Computed values

Calculations on the reaction Al(N2H4)2* + 3 F* → AlF3(N2H4)2(g) at the added Al atom (originally bonded to 5 F) on α-AlF3(01-12) with a single AlF3 ad-unit (surface unit cell of 1.92 nm²) with RPBE//r²SCAN+rVV10 (remark: not checked against measurements; a state may be metastable) yield a desorption energy of the etch product of 2.26 eV.

Calculations on the reaction Ga(OiPr)3* + 3 H* (on O) → Ga vacancy holding 3 H + Ga(OiPr)3(g) at a top Ga atom (originally bonded to 3 O) on clean β-Ga2O3(010) (surface unit cell of 1.37 nm²) with RPBE//r²SCAN+rVV10 (remark: not checked against measurements; the surface is metastable, as it has a lower form) yield a desorption energy of the etch product of 1.72 eV.

With HSE06-D3(BJ)//r²SCAN+rVV10, we obtain for the reaction Sn(CF3COO)* + 3 F* → Sn vacancy + SnF3(CF3COO)(g) at a top Sn atom (originally bonded to 6 F) on (001) SnF4 (surface unit cell of 1.65 nm²) (remark: not checked against measurements) a desorption energy of the etch product of 3.88 eV.

With r²SCAN+rVV10, we obtain for the reaction ZrBr2* + 2 F* → Zr vacancy + ZrF2Br2(g) at a top Zr atom (originally bonded to 6 F) on amorphous ZrF4 (1.39 nm² cell) (remark: not checked against measurements; one site of one small amorphous model) a desorption energy of the etch product of 2.42 eV.

Calculations on the reaction Hf(PMe3)2* + 4 F* → Hf vacancy + HfF4(PMe3)2(g) at a top Hf atom (originally bonded to 6 F; already out on the surface, 6.3 Å from its lattice site) on fluorine-terminated m-HfO2(-111) with a F surface density of 18.3 nm⁻² (with surface reconstruction, 1.31 nm² surface cell) with r²SCAN+rVV10 (remark: not checked against measurements; a state may be metastable; the surface has many rebuilt forms, and lower ones may exist; the surface is metastable, as it has a lower form) yield a desorption energy of the etch product of 4.05 eV.

Calculations on the reaction CuCl(CO)* + H* (on O) → Cu vacancy holding 1 H + CuCl(CO)(g) at a top Cu atom (originally bonded to 1 O) on clean Cu2O(111) surface (surface unit cell of 1.24 nm²) with RPBE//r²SCAN+rVV10 (remark: not checked against measurements; a state may be metastable; its electronic state is in doubt) yield a desorption energy of the etch product of 0.99 eV.

With rev-vdW-DF2//r²SCAN+rVV10, we obtain for the reaction Al(CF3COO)3* → Al vacancy + Al(CF3COO)3(g) at a top Al atom (originally bonded to 3 F and 3 O) on fluorinated α-Al2O3 (0001) surface with an F coverage of 10.2 nm⁻² (with surface reconstruction, 1.37 nm² surface cell) (remark: not checked against measurements; a state may be metastable; the surface has many rebuilt forms, and lower ones may exist) a desorption energy of the etch product of 4.99 eV.

Calculations on the reaction NiH2* → Ni vacancy + NiH2(g) at a top Ni atom (originally bonded to 5 F) on (110) NiF2 (surface unit cell of 1.20 nm²) with r²SCAN+rVV10 (remark: not checked against measurements; another spin state is close in energy) yield a desorption energy of the etch product of 5.10 eV.